DFT results

Q: What does PET-OMAD-S (machine-learned potential) give for the (001) surface of FeB-type TiSi (Pnma) (12.5 Å film)?
A: The surface energy is 2.49 J/m2.

Q: What does SevenNet-l3i5 (machine-learned potential) give for a neutral Mn-on-As antisite (next to 6 Mn and 3 Pd) in MnPdAs (P31m) (27-atom cell, from the pure elements)?
A: The formation energy is 0.72 eV.